Computed values

## methylated amorphous SiO$_2$ with 2.8 Si-CH$_3$/nm² and 1.4 OH/nm² (model of SiOCH), reaction OH* + BuSH → SBu* + H2O (BuSH = butanethiol), 1.45 nm² cell
r2SCAN+rVV10 results
remark: this method missed its lab check on barriers; one patch of a glass that a learned potential made; the slab may have a lower form
energy barrier with respect to the adsorbed state: 1.68 eV
apparent activation energy relative to the separated reactants: 0.92 eV

## clean Si(001)-(2×1) with a single substitutional Ge in the top layer, at the nearest equivalent site not directly bonded to the reaction site, reaction GeH4(g) → GeH3* + H* (dissociative adsorption) at the two atoms of one dimer (bare Si and bare Si), 2.36 nm² cell
RPBE//r2SCAN+rVV10 results
remark: r2SCAN+rVV10 missed its lab check on barriers
activation energy with respect to the adsorbed reactant: 0.27 eV
TS energy vs. separated reactants: 0.34 eV
reverse activation barrier E$_a$(rev): 2.11 eV
maximum uphill energy along the reaction pathway, from any state to any later one: 0.34 eV

## otherwise H-covered Si(001)-2×1 with unrebonded SB steps, reaction NH3(g) → NH2* + H* (dissociative adsorption) at two neighbouring atoms of a step's edge (bare Si and bare Si), 4.73 nm² cell
rev-vdW-DF2//r2SCAN+rVV10 results
remark: r2SCAN+rVV10 missed its lab check on barriers; a spin crossing wasn't calculated
activation energy with respect to the adsorbed reactant: 0.41 eV
TS energy vs. separated reactants: -1.11 eV
reverse activation barrier E$_a$(rev): 1.34 eV

## a-Al$_2$O$_3$ slab with 7.2 surface OH per nm², reaction pyrrole → NC4H4* + H* (by N-H scission), 1.11 nm² cell
ωB97M-V//r2SCAN+rVV10 results
remark: r2SCAN+rVV10 missed its lab check on barriers; includes a surface proton's move; one patch of a glass that a learned potential made; the slab has a lower form
energy barrier with respect to the adsorbed state: 1.28 eV

## β-Si3N4(0001) with 6.0 Cl and 6.0 NH per nm², reaction Mo(CO)6 → Mo(CO)5* + CO, 1.50 nm² cell
r2SCAN+rVV10 results
remark: this method missed its lab check on barriers
energy barrier with respect to the adsorbed state: 1.56 eV
apparent activation energy relative to the separated reactants: 1.18 eV

## Cu$_2$O(100) model of the Cu native oxide, with 5.6 bridging OH sites per nm², reaction O-H* + Ti(NMe2)4 → O-Ti(NMe2)3* + HNMe2 (Ti(NMe2)4 = tetrakis(dimethylamido)titanium), 1.43 nm² cell
HSE06-D3(BJ)//r2SCAN+rVV10 results
remark: r2SCAN+rVV10 missed its lab check on barriers
energy barrier with respect to the adsorbed state: 0.28 eV
apparent activation energy relative to the separated reactants: -0.96 eV

## AlN(10$\bar{1}$0) surface terminated by one NH$_2$ per top-layer Al and one H per top-layer N, reaction N-H* + WF6 → N-WF5* + HF (first ligand exchange), 0.93 nm² cell
rev-vdW-DF2//r2SCAN+rVV10 results
remark: r2SCAN+rVV10 missed its lab check on barriers; other bonds change too
activation energy with respect to the adsorbed reactant: 0.80 eV
TS energy vs. separated reactants: -0.31 eV
E$_b$,rev referenced to the adsorbed products: 1.00 eV
max(E$_j$ − E$_i$) over all states i and later states j of the reaction path, including the desorbed state: 0.80 eV

## a-HfO$_2$ slab with 6.7 surface OH per nm², reaction RuCpEt(CO)2 → Ru(C5H5)(CO)2* + Et* (RuCpEt(CO)2 = dicarbonyl(cyclopentadienyl)(ethyl)ruthenium), 1.19 nm² cell
rev-vdW-DF2//r2SCAN+rVV10 results
remark: r2SCAN+rVV10 missed its lab check on barriers; a lower path may exist; a structure isn't fully relaxed; one patch of a glass that a learned potential made; the saddle may be that of another motion
energy barrier with respect to the adsorbed state: 2.45 eV
apparent activation energy relative to the separated reactants: 1.59 eV

## monolayer MoSe2, etch step Cl2(g) → Cl (held as an anion, near the surface but with no covalent bond to it) + Cl (on 1 Se) (Cl2 breaking its Cl-Cl bond), 1.51 nm² cell
r2SCAN+rVV10 results
remark: not checked against measurements
reaction barrier with respect to the adsorbed reactant: 1.06 eV
E$_{TS}$ relative to the separated reactants: 0.77 eV
barrier height for the reverse reaction: 0.24 eV

## TiN(111), with a full layer of O in the places of the next N, and H on one O in three, etch step *Ti + *OH + HCl(g) → *Ti-Cl + H2O(g) (HCl turning OH into H2O), 0.93 nm² cell
rev-vdW-DF2//r2SCAN+rVV10 results
remark: not checked against measurements; a lower path may exist; a structure isn't fully relaxed; a surface atom is also pulled from its site
reaction barrier with respect to the adsorbed reactant: 2.26 eV
E$_{TS}$ relative to the separated reactants: 1.73 eV
reverse barrier height referenced to the adsorbed products: 0.48 eV

## otherwise uncovered (10$\bar{1}$0) surface of GaN, reaction CH3* + H* → CH4(g) (recombinative desorption) at two top atoms that surface each other across a trough (Ga-CH3 and N-H), 1.32 nm² cell
RPBE//r2SCAN+rVV10 results
remark: r2SCAN+rVV10 missed its lab check on barriers
forward activation energy: 1.51 eV
E$_b$,rev referenced to the adsorbed products: 0.82 eV

## bare W(110), reaction WF5* → WF4* + F* (further dissociation; following WF6 → WF5* + F*; the grafted W is bonded to four W of the surface), 1.13 nm² cell
rev-vdW-DF2//r2SCAN+rVV10 results
remark: not checked against measurements
forward activation energy: 0.23 eV
reverse activation barrier E$_a$(rev): 0.77 eV

## Ru(0001) with 6.0 Cl per nm² on its terrace, etch step *RuO2 + *Cl → RuO2Cl(g) (the Ru is an adatom, and takes Cl from the terrace), 1.01 nm² cell
rev-vdW-DF2//r2SCAN+rVV10 results
remark: not checked against measurements; no saddle was found; the open-shell product is less sure
E$_{TS}$ − E$_{IS}$: 3.89 eV
largest cumulative energy rise from any state to a later one on the reaction and desorption pathway: 3.89 eV

## otherwise adsorbate-free Si$_{0.75}$Ge$_{0.25}$(001) 2×1 surface, epitaxially strained to Si (−1.0%), reaction Cl* + H* → HCl(g) (recombinative desorption) at the two atoms of one dimer (Ge-Cl and Ge-H), 2.36 nm² cell
HSE06-D3(BJ)//r2SCAN+rVV10 results
remark: r2SCAN+rVV10 missed its lab check on barriers; one random arrangement of the alloy
forward activation energy: 1.66 eV
E$_b$,rev referenced to the adsorbed products: 0.11 eV
max(E$_j$ − E$_i$) over all states i and later states j of the reaction path, including the desorbed state: 1.89 eV

## (100) HfF$_4$, ligand transfer F* + BCl3 → Cl* + BFCl2, which hands Cl to a top Hf atom (originally bonded to 6 F), 1.52 nm² cell
RPBE//r2SCAN+rVV10 results
remark: r2SCAN+rVV10 missed its lab check on barriers
reaction barrier with respect to the adsorbed reactant: 0.12 eV
E$_{TS}$ relative to the separated reactants: 0.65 eV
reverse barrier height referenced to the adsorbed products: 0.05 eV
largest cumulative energy rise from any state to a later one on the reaction and desorption pathway: 0.68 eV

## otherwise uncovered (110) surface of GaAs, reaction AsH3(g) + CH3* → AsH2* + CH4(g) (exchange with a surface group; the molecule's H atom bonds to the surface group's C atom, and the rest of the molecule stays on the surface) at a surface Ga atom, a neighbouring As bears H, 1.35 nm² cell
rev-vdW-DF2//r2SCAN+rVV10 results
remark: not checked against measurements; the barrier may be largely the molecule's release from another site
activation energy with respect to the adsorbed reactant: 1.63 eV
TS energy vs. separated reactants: 1.07 eV
E$_b$,rev referenced to the adsorbed products: 1.83 eV

## otherwise Cl-terminated Ge(001)-(2×1), reaction SiHCl3(g) → SiHCl2* + Cl* (dissociative adsorption) at the two atoms of one dimer (bare Ge and bare Ge), 2.56 nm² cell
r2SCAN+rVV10 results
remark: this method missed its lab check on barriers
activation energy with respect to the adsorbed reactant: 0.69 eV
TS energy vs. separated reactants: 0.01 eV
reverse activation barrier E$_a$(rev): 1.35 eV
maximum uphill energy along the reaction pathway, from any state to any later one: 0.69 eV

## bare C54-phase TiSi$_2$(001), reaction C5H13O2Si* → C3H7* + C2H6O2Si* at a full inhibitor layer of trimethoxy(propyl)silane (bound by Si(nPr)(OMe)3 → SiC5H13O2* + CH3O*; 1.3 per nm²), 1.57 nm² cell
r2SCAN+rVV10 results
remark: this method missed its lab check on layers' densities and losses; the slab has a lower form
barrier height: 1.88 eV

## uncovered Ir(111) surface, reaction F* + SiF3* → SiF4 (ligand's removal by a reducing agent's fragment; following SiF4 → SiF3* + F*; the grafted Si is bonded to one Ir of the surface), 1.02 nm² cell
RPBE//r2SCAN+rVV10 results
remark: not checked against measurements
forward activation energy: 0.42 eV
E$_b$,rev referenced to the adsorbed products: 1.36 eV

## Si(001)-2×1 with H background coverage around the reaction site and one C atom just beneath that site, reaction Cl* + H* → HCl(g) (recombinative desorption) at the two atoms of one dimer (Si-Cl and Si-H), 2.36 nm² cell
HSE06-D3(BJ)//r2SCAN+rVV10 with a CCSD(T) cluster correction results
remark: r2SCAN+rVV10 missed its lab check on barriers; no saddle was found
forward activation energy: 3.14 eV

## Nb(110) with 0.8 Cl/nm² on the terrace, etch step *NbCl + *Cl → NbCl2(g) (the Nb is an adatom, and takes Cl from the terrace), 1.23 nm² cell
r2SCAN+rVV10 results
remark: not checked against measurements
barrier height: 0.50 eV
reverse barrier height referenced to the adsorbed products: 0.40 eV

## hydroxylated rutile SnO2(110), with 4.7 terminal OH and 4.7 bridging OH per nm², reaction O-H* + In(NMe2)3 → O-In(NMe2)2* + HNMe2 (first ligand exchange), 1.29 nm² cell
r2SCAN+rVV10 results
remark: this method missed its lab check on barriers; no saddle was found; sensitive to the slab's thickness
E$_a$ from the start of the path: 0.00 eV
max(E$_j$ − E$_i$) over all states i and later states j of the reaction path, including the desorbed state: 1.32 eV

## amorphous Ta$_2$O$_5$ (4.7 OH per nm²) with Ru(EtCp)2 chemisorbed at a surface O-H site as O-Ru(EtCp)* after loss of one ethylcyclopentadiene molecule, reaction Ru(EtCp)* + H2 → RuH(EtCp)* + H* (with that H on an atom that held the fragment), 1.27 nm² cell
HSE06-D3(BJ)//r2SCAN+rVV10 results
remark: not checked against measurements; one patch of a glass that a learned potential made; the adsorbed molecule has a nearly broken bond; the slab has a lower form
energy barrier with respect to the adsorbed state: 1.26 eV

## Ti(0001) with 0.8 F/nm² on the terrace, etch step *TiF3 + *F → TiF4(g) (the Ti is an adatom, and takes F from the terrace), 1.19 nm² cell
r2SCAN+rVV10 results
remark: not checked against measurements; a higher saddle may lie on the way; r2SCAN+rVV10's magnetism here may be an artefact
barrier height: 0.59 eV
reverse barrier height referenced to the adsorbed products: 0.14 eV
largest cumulative energy rise from any state to a later one on the reaction and desorption pathway: 4.14 eV